DFT results

| Compound | System | Theory | Remark | Quadrupole coupling C_Q of ¹¹⁵In [MHz] |
|---|---|---|---|---|
| amorphous InGaZnO4 of low density (5.24 g/cm³) | In atom (bonded to 4 O and 1 H; to 5 O without the defect; 1.86 Å from the defect) at an O vacancy holding one H (charge +1; as H on metal; the missing O was bonded to 1 In and 2 Zn; nearest metals Zn at 1.8 Å, In at 2.2 Å, Zn at 2.9 Å, Ga at 3.1 Å and Ga at 3.2 Å) | LAK on r2SCAN geometries | such values missed their lab check, which had only other elements; a learned potential made the glass | 324 |